Calculated properties

IrMnTi4 in P4/mmm by MACE-MPA-0 (machine-learned potential) → shear modulus (Hill average) 55.25 GPa, Young's modulus (Hill average) 149.4 GPa, elastic constant C11 257.9 GPa, elastic constant C12 129.6 GPa, elastic constant C13 126.8 GPa, elastic constant C33 237.0 GPa